We ran DFT-PBEsol on the Au-Cu compound Au3Cu2 [Immm, No. 71] (remark: without LO-TO splitting) and found that its highest phonon wavenumber at q = 0 (without LO–TO splitting) is 198 cm-1.